First-principles data

formula; space group; functional; energy of formation [eV per atom]
FeNiO₃; R-3, #148; DFT-r2SCAN; -1.35